r²SCAN run on non-crystalline In-Zn oxide of metal composition In:Zn = 1:3, O atom (bonded to 3 Zn; 3.10 Å from the defect) at an O vacancy with one H 3.4 Å away (charge -1; as H on metal; the missing O was bonded to 4 Zn; the metals nearest to the vacant site are In at 1.8 Å, Zn at 1.9 Å, Zn at 1.9 Å, Zn at 2.7 Å and Zn at 3.1 Å) (remark: not checked against measurements; a learned potential made the glass; it may ionize in a larger cell; metals trap two of the electrons, and in HSE06 such forms are almost never as stable as charge +1; without the cell's charged background, about 0.2 eV higher per unit of positive charge; with the core hole its sign may differ) finished: initial-state O 1s binding-energy shift (relative to its element's mean in the defect-free film) = -0.05 eV, initial-state O 1s binding-energy shift (relative to the same atom without the defect) = 0.20 eV
r²SCAN run on non-crystalline Ga-Zn oxide of metal composition Ga:Zn = 5:1, O atom (bonded to 3 Ga; 3.79 Å from the defect) at interstitial H (charge -1; as a hydroxyl; nearest metals Zn at 2.3 Å, Ga at 2.3 Å, Ga at 2.4 Å, Ga at 2.7 Å and Ga at 3.0 Å) (remark: not checked against measurements; a learned potential made the glass; metals trap two of the electrons; includes a lasting rearrangement of the glass; without the cell's charged background, about 0.2 eV higher per unit of positive charge; with the core hole its sign may differ) finished: initial-state O 1s binding-energy shift (relative to its element's mean in the defect-free film) = -0.39 eV, initial-state O 1s binding-energy shift (relative to the same atom without the defect) = -0.36 eV
r²SCAN run on non-crystalline InGaZnO4, O atom (bonded to 1 In, 1 Ga and 2 Zn; 3.70 Å from the defect) at an O vacancy with one H 4.0 Å away (charge -1; as H on metal; the missing O was bonded to 1 In, 1 Ga and 1 Zn; the metals nearest to the vacant site are Ga at 1.4 Å, In at 1.7 Å, Zn at 2.2 Å, Zn at 3.3 Å and In at 3.5 Å) (remark: not checked against measurements; a learned potential made the glass; metals trap two of the electrons, and in HSE06 such forms are almost never as stable as charge +1; without the cell's charged background, about 0.2 eV higher per unit of positive charge; with the core hole its sign may differ) finished: initial-state O 1s binding-energy shift (relative to its element's mean in the defect-free film) = 0.40 eV, initial-state O 1s binding-energy shift (relative to the same atom without the defect) = -0.19 eV
r²SCAN run on non-crystalline In-Ga oxide of metal composition In:Ga = 2:1, O atom (bonded to 3 Ga; 2.63 Å from the defect) at interstitial H (charge -1; as H on metal; nearest metals Ga at 1.5 Å, In at 2.5 Å, Ga at 2.6 Å, Ga at 3.1 Å and In at 3.4 Å) (remark: not checked against measurements; a learned potential made the glass; usually not the lowest form at this charge; includes a lasting rearrangement of the glass; without the cell's charged background, about 0.2 eV higher per unit of positive charge; with the core hole its sign may differ) finished: initial-state O 1s binding-energy shift (relative to its element's mean in the defect-free film) = -0.10 eV, initial-state O 1s binding-energy shift (relative to the same atom without the defect) = 0.38 eV
r²SCAN run on amorphous In-Ga oxide (In:Ga = 1:1), O atom (bonded to 2 In and 1 Ga; 3.05 Å from the defect) at interstitial H (charge +1; as a hydroxyl; nearest metals Ga at 2.3 Å, Ga at 2.5 Å, In at 2.7 Å, In at 2.8 Å and Ga at 3.3 Å) (remark: not checked against measurements; a learned potential made the glass; includes a lasting rearrangement of the glass; without the cell's charged background, about 0.2 eV higher per unit of positive charge; with the core hole its sign may differ) finished: initial-state O 1s binding-energy shift (relative to its element's mean in the defect-free film) = -0.10 eV, initial-state O 1s binding-energy shift (relative to the same atom without the defect) = 0.03 eV
r²SCAN run on amorphous In-Ga-Zn-O (In:Ga:Zn = 2:1:3), O atom (bonded to 1 In and 3 Zn; 2.93 Å from the defect) at an O vacancy (charge 0; the missing O was bonded to 3 In and 1 Zn; nearest metals In at 1.9 Å, Zn at 2.3 Å, In at 2.4 Å, In at 2.5 Å and Zn at 2.8 Å) (remark: not checked against measurements; a learned potential made the glass; it may ionize in a larger cell; with the core hole its sign may differ) finished: initial-state O 1s binding-energy shift (relative to its element's mean in the defect-free film) = -0.25 eV, initial-state O 1s binding-energy shift (relative to the same atom without the defect) = 0.27 eV
r²SCAN run on amorphous In-Ga-Zn-O (In:Ga:Zn = 2:1:1), O atom (bonded to 2 In, 1 Ga and 1 Zn; 2.78 Å from the defect) at an O vacancy with one H 2.3 Å away (charge -1; as H on metal; the missing O was bonded to 1 In and 2 Ga; the metals nearest to the vacant site are Ga at 1.7 Å, In at 1.7 Å, Ga at 2.2 Å, Zn at 3.2 Å and In at 3.2 Å) (remark: not checked against measurements; a learned potential made the glass; it may ionize in a larger cell; metals trap two of the electrons, and in HSE06 such forms are almost never as stable as charge +1; without the cell's charged background, about 0.2 eV higher per unit of positive charge; with the core hole its sign may differ) finished: initial-state O 1s binding-energy shift (relative to its element's mean in the defect-free film) = 0.57 eV, initial-state O 1s binding-energy shift (relative to the same atom without the defect) = 0.20 eV
r²SCAN run on non-crystalline In-Zn oxide of metal composition In:Zn = 2:1, O atom (bonded to 3 In; 2.75 Å from the defect) at an O vacancy holding one H (charge -1; as H on metal; the missing O was bonded to 3 In; nearest metals In at 1.7 Å, In at 2.3 Å, In at 2.5 Å, In at 3.0 Å and In at 3.0 Å) (remark: not checked against measurements; a learned potential made the glass; the structure isn't a minimum in HSE06; it may ionize in a larger cell; metals trap two of the electrons, and in HSE06 such forms are almost never as stable as charge +1; without the cell's charged background, about 0.2 eV higher per unit of positive charge; with the core hole its sign may differ) finished: initial-state O 1s binding-energy shift (relative to its element's mean in the defect-free film) = -0.07 eV, initial-state O 1s binding-energy shift (relative to the same atom without the defect) = -0.20 eV